Calculated properties

formula  symmetry  functional  remark  magnetic moment [μB per atom]
orthorhombic CsLa₃Ir₃Si₁₀  #63  r2SCAN meta-GGA  -  0.00
monoclinic RhAuIn₂  #4  r2SCAN meta-GGA  -  0.00
orthorhombic PbI₂  #66  r2SCAN+rVV10  -  0.00
trigonal Al₂O  #164  r2SCAN+rVV10  -  0.00
NiSnP2S6  R3  r2SCAN+rVV10  -  0.00
cubic ZrFeSn  #216  r2SCAN meta-GGA  -  0.61
tetragonal LaRuOsSi₂  #119  r2SCAN meta-GGA  -  0.00
cubic Cd₁₅SnTe₁₆  #217  r2SCAN meta-GGA  -  0.00
monoclinic VW₆MnZn₈Al₁₆  #10  r2SCAN+rVV10  the magnetic order is undecided  0.08
V3Re4N5  P-6m2  r2SCAN meta-GGA  -  0.00
MgGeP2  I-42d  HSE06 hybrid DFT  -  0.00
CsCuHfSe3  Cmcm  HSE06 hybrid DFT  -  0.00